DFT results

formula, system, functional, remark, electrostatic potential step at -2 V/nm [mV], electrostatic potential step at -1 V/nm [mV], electrostatic potential step at -0.4 V/nm [mV], electrostatic potential step at 0 V/nm [mV], electrostatic potential step at 0.4 V/nm [mV], electrostatic potential step at 1 V/nm [mV]
180°-twisted HfSe2 bilayer with AbC AcB stacking, "stacking listed bottom to top, anions in uppercase, under an out-of-plane electric field D/ε0, positive pointing up, fixed atomic positions, step = top minus bottom vacuum potential, excluding the drop of the applied field itself", r2SCAN+rVV10, not checked against measurements, -1988.7, -964.3, -349.9, 59.9, 469.8, 1084.7